[DFT-r2SCAN] 4H-SiC, substitutional boron on the silicon site neighboring fluorine in an interstitial position (B_Si–Fᵢ) (remark: B_Si–F_i can rearrange into a lower defect): ε(0/-2) − Ev = 1.74 eV
[DFT-HSE06] Ti(SeO3)2 (P21/c), F on O's site, site 4e at 0.1 0.05 0.75: ε(+1/0) − Ev = 3.02 eV, Ec − ε(+1/0) = 1.00 eV, ε(0/-1) − Ev = 3.13 eV, Ec − ε(0/-1) = 0.90 eV
[r2SCAN with HSE06 band edges] cadmium beryllium sulfide Cd₃BeS₄ (P4̄3m), substitutional lithium on the beryllium site (Li_Be) (remark: further charges may be stable): ε(+1/-1) − Ev = 0.28 eV, Ec − ε(+1/-1) = 2.47 eV
[DFT-HSE06] Ba₃Si₂B₆O₁₆ (P1̄), substitutional thulium on the barium site (Tm_Ba), Wyckoff position 1a (0, 0, 0) (remark: further charges may be stable; 4f levels left out): ε(+1/-1) − Ev = 6.01 eV, Ec − ε(+1/-1) = 1.36 eV, ε(-1/-3) − Ev = 6.60 eV, Ec − ε(-1/-3) = 0.77 eV
[r2SCAN with HSE06 band edges] NaZnP (P4/nmm), interstitial H: ε(+1/-1) − Ev = 0.95 eV, Ec − ε(+1/-1) = 0.81 eV
[DFT-r2SCAN] hafnium zirconium oxide HfZrO₄ (Pc), substitutional lanthanum on the zirconium site neighboring substitutional titanium on the hafnium site (La_Zr–Ti_Hf), ordered alloy structure (remark: the host may rearrange around La_Zr–Ti_Hf(+1)): ε(+1/0) − Ev = -0.03 eV
[r2SCAN with HSE06 band edges] Ca2Ge (Fm-3m), interstitial H (remark: further charges may be stable): ε(+1/-1) − Ev = 0.88 eV, Ec − ε(+1/-1) = 0.15 eV
[PBE0] α-quartz SiO₂, substitutional hafnium on the silicon site neighboring fluorine in an interstitial position (Hf_Si–Fᵢ) (remark: Hf_Si–F_i(+1) can rearrange into a lower defect; the host may rearrange around Hf_Si–F_i(0); Hf_Si–F_i can rearrange into a lower defect; the host may rearrange around Hf_Si–F_i(+1)): ε(+1/0) − Ev = 1.19 eV